## tetragonal Na2CaP4O12 (space group P4/nbm), at T = 300 K
r2SCAN results
lattice thermal conductivity (a): 2.3 W/(m K)
lattice thermal conductivity (b): 2.3 W/(m K)

## rhombohedral K2Mg(CO3)2 (space group R-3m), at T = 300 K
r2SCAN results
lattice thermal conductivity: 3.5 W/(m K)
isotopically pure lattice thermal conductivity: 3.5 W/(m K)
lattice thermal conductivity in 100 nm grains: 3.0 W/(m K)
lattice thermal diffusivity: 1.5 mm²/s
heat capacity weighted anharmonic linewidth percent of frequency: 2.7

## trigonal RbCr(SO4)2 (space group P-3), at T = 600 K
r²SCAN+U results
lattice thermal conductivity (a): 1.9 W/(m K)
lattice thermal conductivity (b): 1.9 W/(m K)

## orthorhombic BaFeSi4O10 (space group P2_12_12), at T = 300 K
r²SCAN+U results
lattice thermal conductivity: 1.6 W/(m K)
isotopically pure lattice thermal conductivity: 1.6 W/(m K)
lattice thermal conductivity in 100 nm grains: 1.5 W/(m K)
lattice thermal diffusivity: 0.83 mm²/s
heat capacity weighted anharmonic linewidth percent of frequency: 3.5

## rhombohedral Mn2(SO4)3 (space group R-3), at T = 600 K
r²SCAN+U results
lattice thermal conductivity (a): 1.4 W/(m K)
lattice thermal conductivity (b): 1.4 W/(m K)
lattice thermal conductivity (c): 1.2 W/(m K)

## BSeF (space group P3m1), at 300 K
r²SCAN+rVV10 results
lattice thermal conductivity (c): 1.7 W/(m K)

## monoclinic Ba2(CN2)Cl2 (space group C2/m), at T = 300 K
r²SCAN+rVV10 results
lattice thermal conductivity (a): 3.9 W/(m K)
lattice thermal conductivity (b): 3.8 W/(m K)

## sodalite-type Mg4P6N12S, at T = 600 K
r2SCAN results
lattice thermal conductivity: 18 W/(m K)
lattice thermal conductivity in 100 nm grains: 8.5 W/(m K)
lattice thermal diffusivity: 6.5 mm²/s

## Cu2CoF6 (space group Cc), at 300 K
r²SCAN+U results
lattice thermal conductivity: 1.4 W/(m K)
isotopically pure lattice thermal conductivity: 1.4 W/(m K)
lattice thermal conductivity in 100 nm grains: 1.3 W/(m K)
lattice thermal diffusivity: 0.46 mm²/s
heat capacity weighted anharmonic linewidth percent of frequency: 7.5
cubic forces at classical thermal displacements percent of harmonic: 22

## orthorhombic Li2B3O4F3 (space group P2_12_12_1), at T = 300 K
r2SCAN results
lattice thermal conductivity (a): 1.1 W/(m K)
lattice thermal conductivity (b): 2.1 W/(m K)

## MnP4O11 (space group P21/c), at 300 K
r²SCAN+U results
lattice thermal conductivity: 1.2 W/(m K)
isotopically pure lattice thermal conductivity: 1.2 W/(m K)
lattice thermal conductivity in 100 nm grains: 1.1 W/(m K)
lattice thermal diffusivity: 0.63 mm²/s
heat capacity weighted anharmonic linewidth percent of frequency: 2.9

## tetragonal CaYMo2O8 (space group I-4), at T = 300 K
r²SCAN+U results
lattice thermal conductivity: 3.0 W/(m K)
isotopically pure lattice thermal conductivity: 3.0 W/(m K)
lattice thermal conductivity in 100 nm grains: 2.5 W/(m K)
lattice thermal diffusivity: 1.2 mm²/s
isochoric heat capacity: 2.49 MJ/(m³ K)
heat capacity weighted anharmonic linewidth percent of frequency: 3.1